{"compound": "monoclinic zirconia", "space_group": "P21/c, No. 14", "system": "La_{Zr}–Nb_{Zr} complex, charge +1, spin 1/2, about C1 symmetry, nucleus: Zr with 7 O at 2.01 to 2.50 Å, 2.21 Å from the atom with the most spin", "method": "hybrid DFT (HSE06)", "remark": "a lower, rearranged state exists; the isotropic part is numerically unsure by about 3 MHz; the isotropic part lacks core polarization", "isotropic component of the ⁹¹Zr hyperfine tensor [MHz]": 16.4}
{"compound": "HfZrO4", "space_group": "Pc", "system": "W on Hf's site next to a vacancy of O, polar orthorhombic phase, Hf and Zr in alternate (001) planes, charge +1, spin 1/2, on the O site with 2 Hf and 2 Zr at a mean 2.19 Å, about C1 symmetry, nucleus: Zr with 6 O at 2.03 to 2.34 Å, 3.35 Å from the atom with the most spin", "method": "DD-PBE0 on HSE06 geometries", "remark": "hardly checked against measurements for such a metal; the isotropic part is numerically unsure by about 3 MHz; the isotropic part lacks core polarization", "isotropic component of the ⁹¹Zr hyperfine tensor [MHz]": 6.53}
{"compound": "ZrSiO4 (zirconium silicate)", "space_group": "I41/amd, No. 141", "system": "N_{O}–N_{O} complex, charge -1, spin 1/2, about C1 symmetry, nucleus: Zr with 7 O at 2.12 to 2.35 Å and 1 N at 2.19 Å, 4.77 Å from the atom with the most spin", "method": "DD-PBE0 on HSE06 geometries", "remark": "this charge is never the stable one; the isotropic part is numerically unsure by about 3 MHz; the isotropic part lacks core polarization", "isotropic component of the ⁹¹Zr hyperfine tensor [MHz]": -10.6}
{"compound": "wurtzite AlN", "space_group": "P63mc", "system": "Zn on Al's site next to Zr on Al's site, charge +1, spin 1/2, about Cs symmetry, nucleus: Zr with 5 N at 2.03 to 2.93 Å, part of the defect, 4.98 Å from the atom with the most spin", "method": "DD-PBE0 on HSE06 geometries", "remark": "the isotropic part is numerically unsure by about 3 MHz; the isotropic part lacks core polarization", "isotropic component of the ⁹¹Zr hyperfine tensor [MHz]": -9.80}
{"compound": "cubic yttrium oxide", "system": "Hf_{Y}–Zr_{Y} complex, charge +1, spin 1/2, on the Y site with 6 O at a mean 2.28 Å and the Y site with 6 O at a mean 2.28 Å, about C1 symmetry, nucleus: Zr with 6 O at 2.11 to 2.26 Å, part of the defect and with the most spin", "method": "r2SCAN on HSE06 geometries", "remark": "hardly checked against measurements for such a metal; much of the isotropic part may be the PAW potential's error; the isotropic part is numerically unsure by about 3 MHz; the orbital term is left out, and may be large; the isotropic part lacks core polarization; in a test radical the isotropic part was over 25% off the all-electron value", "isotropic component of the ⁹¹Zr hyperfine tensor [MHz]": -38.0}